DFT results

With transition-state theory on r²SCAN+rVV10, we obtain for the reaction O-H* + Ru(EtCp)(NC4H4) → O-Ru(NC4H4)* + EtCpH (Ru(EtCp)(NC4H4) = (ethylcyclopentadienyl)(pyrrolyl)ruthenium) on methyl-functionalized amorphous SiO2 (model of SiOCH) with 2.8 Si-CH3/nm² and 1.4 OH/nm² (surface cell area 1.45 nm², p = 10 Pa) (remark: this method missed its lab check on sticking probabilities; a lower path may exist; one patch of a glass that a learned potential made; the product can fall back, so it assumes a further step that takes 1 s; the slab may have a lower form; with estimated vibrations) a log10 of the site-normalized net reaction rate in s⁻¹ at 150 °C, with competing channels neglected of -19.6, a log10 of the site-normalized net reaction rate in s⁻¹ at 250 °C, with competing channels neglected of -18.7, a log10 of the site-normalized net reaction rate in s⁻¹ at 350 °C, with competing channels neglected of -16.1 and a log10 of the site-normalized net reaction rate in s⁻¹ at 450 °C, with competing channels neglected of -13.6. With transition-state theory on HSE06-D3(BJ)//r²SCAN+rVV10, we obtain for the reaction Ru(dmbd)(CO)3 → Ru(dmbd)(CO)2* + CO (Ru(dmbd)(CO)3 = tricarbonyl(2,3-dimethylbutadiene)ruthenium) at a full inhibitor layer of acetylacetone (enol) (bound by Hacac + NH2* → C5H7O2* + NH3; 3.4 per nm²), less one molecule per cell, on amorphous Si3N4 with 4.3 NH2 and 4.3 NH per nm² (1.16 nm² cell, gas at 10 Pa) (remark: not checked against measurements; a higher saddle may lie on the way; a spectator ligand has slipped on or left its metal; from a constrained structure, not a true saddle; its edge-sharing tetrahedra may be unusually reactive; one patch of a glass that a learned potential made; the constraint may raise the top; the slab has a lower form; the true top may be higher; with estimated vibrations) a log10 of the site-normalized net reaction rate in s⁻¹ at 150 °C, with competing channels neglected of -37.7, a log10 of the site-normalized net reaction rate in s⁻¹ at 250 °C, with competing channels neglected of -30.6 and a log10 of the site-normalized net reaction rate in s⁻¹ at 350 °C, with competing channels neglected of -25.7. Calculations on the reaction O-H* + MoOF4 → O-MoOF3* + HF at a full inhibitor layer of acetylacetone (enol) (bound by Hacac + OH* → C5H7O2* + H2O; 3.6 per nm²), less one molecule per cell, on a-Al2O3 (7.2 OH/nm²) (surface cell area 1.11 nm², p = 10 Pa) with transition-state theory on r²SCAN+rVV10 (remark: not checked against measurements; from a constrained structure, not a true saddle; one patch of a glass that a learned potential made; the slab has a lower form; the top may be a constrained point on the way into the layer; with estimated vibrations) yield a log10 of the site-normalized net reaction rate in s⁻¹ at 250 °C, with competing channels neglected of 3.6, a log10 of the site-normalized net reaction rate in s⁻¹ at 400 °C, with competing channels neglected of 2.6 and a log10 of the site-normalized net reaction rate in s⁻¹ at 550 °C, with competing channels neglected of 2.0. With transition-state theory on rev-vdW-DF2//r²SCAN+rVV10, we obtain for the reaction HfCp(OMe)3 → Hf(C5H5)(OMe)2* + OMe* (HfCp(OMe)3 = (cyclopentadienyl)trimethoxohafnium) at a full inhibitor layer of acetic acid (bound by AcOH → C2H3O2* + ½ H2; 7.4 per nm²) on bare W(110) (1.48 nm² cell, gas at 10 Pa) (remark: not checked against measurements; from a constrained structure, not a true saddle; the final products' energy is unknown; with estimated vibrations) a log10 of the site-normalized net reaction rate in s⁻¹ at 150 °C, with competing channels neglected of -87.4, a log10 of the site-normalized net reaction rate in s⁻¹ at 250 °C, with competing channels neglected of -71.9 and a log10 of the site-normalized net reaction rate in s⁻¹ at 350 °C, with competing channels neglected of -61.3. With transition-state theory on rev-vdW-DF2//r²SCAN+rVV10, we obtain for the reaction Ru(EtCp)2 → C14H17Ru* + H* (by C-H scission; Ru(EtCp)2 = bis(ethylcyclopentadienyl)ruthenium) at a full inhibitor layer of hexanethiol (bound by HexSH → C6H13S* + ½ H2; 5.7 per nm²) on Ru(0001) (clean surface) (surface cell area 1.57 nm², p = 10 Pa) (remark: not checked against measurements; a structure isn't fully relaxed; from a constrained structure, not a true saddle; the final products' energy is unknown; the inhibitors move aside, over an unknown barrier; with estimated vibrations) a log10 of the site-normalized net reaction rate in s⁻¹ at 150 °C, with competing channels neglected of -75.4, a log10 of the site-normalized net reaction rate in s⁻¹ at 250 °C, with competing channels neglected of -61.3 and a log10 of the site-normalized net reaction rate in s⁻¹ at 350 °C, with competing channels neglected of -51.7.